{"formula": "N-doped InSb (F-43m, 2.3×10²⁰ cm⁻³, 1.56% of Sb sites substituted)", "case": "periodic array of neutral dopants, at the undoped r2SCAN+rVV10 lattice, site symmetry -43m", "xc": "r2SCAN", "remark": "not checked against measurements", "mean nearest-neighbor distance of N [Å]": 2.279, "displacement of N from the lattice site [Å]": 0.00, "mean nearest-neighbor distance of the replaced atom in the undoped host [Å]": 2.824}